Calculated properties

Q: What does HISS+SOC give for tetragonal AlLa3Zn2 (space group P4/mmm, #123)?
A: The calculated energy gap is 0.00 eV.

Task: estimate the B3LYP result for the point defect v_O^0 (5-fold site) in trigonal BaK2MnO8V2 (space group P-3m1, #164) (simulation box of 28 atoms).
Answer: calculated largest gap near E_F 2.529 eV, calculated electronic gap between occupied and empty levels 2.529 eV, total spin magnetic moment of the cell 10 Bohr magnetons and largest local magnetic moment (spin contribution) 4.383 Bohr magnetons

Q: What does r²SCAN give for the point defect V_Mo^0 (next to 1 Mo and 7 Nb) in trigonal Mo5Nb4 (space group P-3m1, #164) (simulation box of 36 atoms)?
A: The mean outward displacement of first-shell atoms from the defect site is -0.050 Å and the greatest distance moved by any host atom is 0.075 Å.

Task: estimate the r²SCAN result for tetragonal Al3Ni2Ru3Ti2 (space group P4mm, #99).
Answer: density of states N(E) averaged over approximately E_F ± 0.2 eV 0.309 states/eV per atom

Q: What does HSE06 give for the point defect C_N (next to 3 B) in orthorhombic AlB4N5 (space group Imm2, #44) (1 in every 25 substituted)?
A: The length of lattice vector a is 2.654 Å, the lattice parameter b is 13.36 Å, the c is 3.763 Å, the mean distance between the dopant and its 3 nearest neighbours is 1.592 Å and the relative variation of the volume per atom is 0.692 %.

Task: estimate the optPBE-vdW result for FeIr4Co3 (space group C2/m).
Answer: density of states N(E) averaged over approximately E_F ± 0.4 eV 1.416 states/eV per atom, spin polarisation near the Fermi level -2.12 % and largest local magnetic moment (spin contribution) 2.431 Bohr magnetons

Q: What does BEEF-vdW give for Ti2VSi3 (space group Amm2)?
A: The density of states N(E) averaged over approximately E_F ± 0.4 eV is 0.685 states/eV per atom.

Q: What does evGW0@r²SCAN give for the point defect V_As^0 in monoclinic AsCs2Te3 (space group P2_1/c, #14) (simulation box of 24 atoms)?
A: The calculated electronic gap between occupied and empty levels is 1.231 eV.

Task: estimate the vdW-DF result for the point defect Ga_Si in tetragonal IrLaNSi (space group P4/nmm, #129) (1 in every 8 substituted).
Answer: density of states N(E) averaged over approximately E_F ± 0.4 eV 0.337 states/eV per atom

Q: What does PBEsol give for the point defect Zn_Pt in orthorhombic NbPtSi (space group Pnma, #62) (1 in every 8 substituted)?
A: The ΔE_sub is 1.43 eV.

Task: estimate the OFR2 result for In substituting for Sn in PtPd9Sn2 (space group P4/mmm) (1 in 4) (remark: doubtful: it includes the strain energy of another functional's geometry).
Answer: ΔE_sub 0.02 eV

Task: estimate the PBEsol result for the (11-20) surface of Au4In2Sb (space group R-3m) (5.4 Å film) (remark: doubtful).
Answer: density of states N(E) averaged over approximately E_F ± 0.2 eV 0.376 states/eV per atom